{"compound": "ordered Sc₀.₂₅Al₀.₇₅N", "space_group": "P-43m", "method": "LDA", "shear modulus (Hill average) [GPa]": 82.08, "Young's modulus (Hill average) [GPa]": 215.7, "elastic constant C11 [GPa]": 255.8, "elastic constant C12 [GPa]": 162.2, "elastic constant C44 [GPa]": 119.5}
{"compound": "B₄N₂PAs", "space_group": "P3m1", "method": "MACE-MPA-0 (machine-learned potential)", "shear modulus (Hill average) [GPa]": 87.58, "Young's modulus (Hill average) [GPa]": 228.0, "elastic constant C11 [GPa]": 291.5, "elastic constant C12 [GPa]": 124.0, "elastic constant C13 [GPa]": 124.4, "elastic constant C33 [GPa]": 418.3}
{"compound": "K₂Na₂PoSe", "space_group": "P4/nmm", "method": "PET-MAD-S 1.6+D3(BJ) (machine-learned potential)", "shear modulus (Hill average) [GPa]": 9.82, "Young's modulus (Hill average) [GPa]": 25.35, "elastic constant C11 [GPa]": 38.11, "elastic constant C12 [GPa]": 5.91, "elastic constant C13 [GPa]": 15.94, "elastic constant C33 [GPa]": 30.08}
{"compound": "HfPt6Ag", "space_group": "Amm2", "method": "MACE-MPA-0 (machine-learned potential)", "shear modulus (Hill average) [GPa]": 72.98, "Young's modulus (Hill average) [GPa]": 195.3, "highest zone-centre vibration of the computed cell [cm⁻¹]": 175.1, "energy relative to the P4/mmm order [meV/atom]": 0.879, "Poisson's ratio (Hill average)": 0.338, "longitudinal speed of sound in a polycrystal [km/s]": 4.006}
{"compound": "ordered AgBr₀.₅I₀.₅", "space_group": "P4/mmm", "method": "PBEsol+D3", "shear modulus (Hill average) [GPa]": 13.30, "Young's modulus (Hill average) [GPa]": 37.33, "elastic constant C11 [GPa]": 82.62, "elastic constant C12 [GPa]": 70.21, "elastic constant C13 [GPa]": 38.25}
{"compound": "MoWIr₆Ge₈", "space_group": "R3", "method": "MACE-MPA-0 (machine-learned potential)", "shear modulus (Hill average) [GPa]": 34.93, "Young's modulus (Hill average) [GPa]": 88.96, "elastic constant C11 [GPa]": 112.5, "elastic constant C12 [GPa]": 29.16, "elastic constant C13 [GPa]": 36.13, "elastic constant C33 [GPa]": 175.6}
{"compound": "Zr2TiNbSi4", "space_group": "Pm", "method": "MACE-MPA-0 (machine-learned potential)", "shear modulus (Hill average) [GPa]": 99.01, "Young's modulus (Hill average) [GPa]": 246.4, "Poisson's ratio (Hill average)": 0.244, "longitudinal speed of sound in a polycrystal [km/s]": 7.291, "transverse speed of sound in a polycrystal [km/s]": 4.242, "elastic Debye temperature [K]": 551.1}
{"compound": "Ba₄BiTe₂I", "space_group": "I4/mmm", "method": "PET-MAD-S 1.6 (machine-learned potential)", "shear modulus (Hill average) [GPa]": 16.04, "Young's modulus (Hill average) [GPa]": 39.82, "elastic constant C11 [GPa]": 67.56, "elastic constant C12 [GPa]": 7.20, "elastic constant C13 [GPa]": 6.98, "elastic constant C33 [GPa]": 54.26}
{"compound": "Ti3GaC", "space_group": "Pm-3m", "method": "PET-OMat-S (machine-learned potential)", "shear modulus (Hill average) [GPa]": 85.74, "Young's modulus (Hill average) [GPa]": 215.9, "elastic constant C11 [GPa]": 293.7, "elastic constant C12 [GPa]": 77.14, "elastic constant C44 [GPa]": 73.30, "Poisson's ratio (Hill average)": 0.259}
{"compound": "Zr3Co2Ga3", "space_group": "P-62m", "method": "PET-OMat-S (machine-learned potential)", "shear modulus (Hill average) [GPa]": 60.92, "Young's modulus (Hill average) [GPa]": 156.5, "elastic constant C11 [GPa]": 190.4, "elastic constant C12 [GPa]": 89.12, "elastic constant C13 [GPa]": 87.09, "elastic constant C33 [GPa]": 181.8}
{"compound": "Ag₃Al₅", "space_group": "Cm", "method": "EAM (force field)", "shear modulus (Hill average) [GPa]": 29.31, "Young's modulus (Hill average) [GPa]": 80.03, "Poisson's ratio (Hill average)": 0.365, "longitudinal speed of sound in a polycrystal [km/s]": 4.917, "transverse speed of sound in a polycrystal [km/s]": 2.266, "elastic Debye temperature [K]": 297.5}
{"compound": "BaCrPO₆", "space_group": "P312", "system": "in the unit cell of BaMoPO₆", "method": "PBEsol", "shear modulus (Hill average) [GPa]": 45.78, "Young's modulus (Hill average) [GPa]": 116.6, "elastic constant C11 [GPa]": 212.8, "elastic constant C12 [GPa]": 89.00, "elastic constant C13 [GPa]": 30.75, "elastic constant C33 [GPa]": 111.0}